Formula, System, Theory, Remark, Result
H3PO4-assisted hydrolysis of the Si–O bond in the silicon oxynitride cluster model Si(OSiH3)2(NH2)-OSiH3 in aqueous solution, "extra explicit waters: 3, etchant: 1 M, mechanism: associative", PBE0-D3(BJ)/SMD//B3LYP-D4, this method missed its lab check, "free energy of the pre-reaction complex with respect to the isolated reactants at 25 °C 15.6 kJ/mol; activation free energy from the separated reactants to the first transition state (Si–O bond formation) at 25 °C 33.3 kJ/mol; G_rel of the 1st intermediate (adduct, T = 25 °C, referenced to separated reactants) 14.9 kJ/mol; G(TS2) − G(separated reactants) for H transfer at 25 °C 21.1 kJ/mol; Gibbs energy ΔG of the 2nd intermediate (addition complex) relative to the infinitely separated reactants at 25 °C -2.7 kJ/mol; free energy of the third transition state (Si-O bond breaking with hydrogen transfer) with respect to the isolated reactants at 25 °C 25.9 kJ/mol"
HF2⁻ attack in water that opens the SiF2O(SiH2O) ring (a cluster mimicking strained SiO2) at the Si–O bond of SiF2-O, "extra explicit waters: 3, etchant: 1 M, mechanism: associative", r²SCAN-D4/SMD//B3LYP-D4, this method missed its lab check, "free energy of the pre-reaction complex with respect to the isolated reactants at 25 °C 22.2 kJ/mol; G_rel of the 1st intermediate (adduct, T = 25 °C, referenced to separated reactants) -46.7 kJ/mol; ΔG(TS2, 2 H transfers) vs. separated reactants at 25 °C -46.2 kJ/mol; Gibbs energy ΔG of the 2nd intermediate (addition complex) relative to the infinitely separated reactants at 25 °C -63.3 kJ/mol; Gibbs energy of the third transition state relative to the separated reactants (Si-F forms, Si-O breaks and 4 H transfers, 25 °C) -27.0 kJ/mol; Gibbs free energy change from the separated reactants to the product complex at 25 °C -148.8 kJ/mol"
the aqueous oxidation of the Si-H bond of SiH(SiH3)2-H (a cluster model of silicon) by Br2, "3 further explicit waters, etchant at 1 mol/L, one-step oxidation", ωB97M-V/SMD//B3LYP-D4, this method missed its lab check, free energy of the pre-reaction complex with respect to the isolated reactants at 25 °C 26.7 kJ/mol; Gibbs free energy change from the separated reactants to the product complex at 25 °C -218.1 kJ/mol
reaction of the HF2⁻ anion with Si(NH2)3–N(CH3)SiH3 (model compound for SiCN) that cleaves the Si–N linkage in water, "extra explicit waters: 3, etchant: 1 M, mechanism: associative", r²SCAN-D4/SMD//B3LYP-D4, this method missed its lab check, "free energy of the pre-reaction complex with respect to the isolated reactants at 25 °C 9.5 kJ/mol; activation free energy from the separated reactants to the first transition state (Si–F bond formation) at 25 °C 30.6 kJ/mol; G_rel of the 1st intermediate (adduct, T = 25 °C, referenced to separated reactants) -26.9 kJ/mol; Gibbs energy ΔG of the 2nd intermediate (addition complex) relative to the infinitely separated reactants at 25 °C 30.8 kJ/mol; free energy of adduct intermediate IM3 with respect to the isolated reactants at 25 °C -4.8 kJ/mol; ΔG(TS4) vs. separated reactants (Si–N cleavage, 25 °C) 7.1 kJ/mol"
reaction of the OH⁻ anion with In(OH)2(H2O)–NHIn(OH)2(H2O) (model compound for InN) that cleaves the In–N linkage in water, "3 additional explicit water molecules, 1 M etchant, hydrolysis", r²SCAN-D4/SMD//B3LYP-D4, "this method missed its lab check; includes the metal's uptake of water; the metal may hold too few waters; forms with a further bridge, which can be much lower, were left out", free energy of the pre-reaction complex with respect to the isolated reactants at 25 °C -51.1 kJ/mol; ΔG_TS relative to the free reactants for In–N bond scission at 25 °C 3.1 kJ/mol; Gibbs free energy change from the separated reactants to the product complex at 25 °C -58.0 kJ/mol
aqueous HF/acetic acid etch step that breaks the Si-O bond of the SiO2 model cluster Si(OSiH3)2F-OSiH3, "1 M pre-complexed etchant, +3 explicit H2O, associative route", ωB97M-V/SMD//B3LYP-D4, this method missed its lab check, "free energy of the pre-reaction complex with respect to the isolated reactants at 25 °C 35.5 kJ/mol; activation free energy from the separated reactants to the first transition state (Si–F bond formation) at 25 °C 44.0 kJ/mol; G_rel of the 1st intermediate (adduct, T = 25 °C, referenced to separated reactants) 28.2 kJ/mol; Gibbs energy ΔG of the 2nd intermediate (addition complex) relative to the infinitely separated reactants at 25 °C 40.5 kJ/mol; Gibbs free energy change from the separated reactants to the product complex at 25 °C 30.5 kJ/mol"
aqueous scission of the yttrium–oxygen bond in YCl2(H2O)-OY(OH)2(H2O) (a molecular model for Y2O3) by HF in the presence of H3O⁺, "extra explicit H2O: 3, etchant: 1 mol/L, preassociated, pathway: metal binds incoming ligand first", r²SCAN-D4/SMD//B3LYP-D4, "this method missed its lab check; includes the metal's uptake of water; the metal may hold too few waters; forms with a further bridge, which can be much lower, were left out", "free energy of the pre-reaction complex with respect to the isolated reactants at 25 °C -183.8 kJ/mol; activation free energy from the separated reactants to the first transition state (Y–F bond formation) at 25 °C -166.4 kJ/mol; relative Gibbs energy ΔG of the intermediate (bond uncleaved, incoming non-water group bound to the metal, 25 °C, separated reactants as zero) -208.5 kJ/mol; Gibbs energy at 25 °C of the second transition state, where the yttrium–oxygen bond breaks, referenced to infinitely separated reactants -157.9 kJ/mol; Gibbs free energy change from the separated reactants to the product complex at 25 °C -169.6 kJ/mol"
reaction of the HF2⁻ anion with Si(OSiH3)(OH)F–OSiH3 (model compound for SiO2) that cleaves the Si–O linkage in water, "extra explicit waters: 3, etchant: 1 M, mechanism: associative", DLPNO-CCSD(T)/CBS//B3LYP-D4 plus ωB97M-V/SMD solvation, this method missed its lab check, free energy of the pre-reaction complex with respect to the isolated reactants at 25 °C 23.2 kJ/mol; free energy of TS1 with respect to the isolated reactants at 25 °C (Si–F formation with 2 H transfers) 49.3 kJ/mol; ΔG(separated reactants → intermediate adduct) at 25 °C 13.1 kJ/mol; Gibbs free energy of TS2 (Si–O bond cleavage with H transfer) relative to the separated reactants at 25 °C 48.4 kJ/mol; Gibbs free energy change from the separated reactants to the product complex at 25 °C -0.5 kJ/mol